amorphous InGaZnO₄ generated with a cooling rate of 270 K/ps, Ga atom (bonded to 4 O; 3.52 Å from the defect) at interstitial H (charge -1; as H on metal; nearest metals In at 1.8 Å, In at 2.8 Å, Zn at 3.1 Å, Ga at 3.1 Å and Zn at 3.3 Å) by DFT (r2SCAN) (remark: such values missed their lab check; a learned potential made the glass; usually not the lowest form at this charge; the sign means little, as η is near 1) → quadrupole coupling C_Q of ⁷¹Ga 15.6 MHz, field-gradient asymmetry η 0.97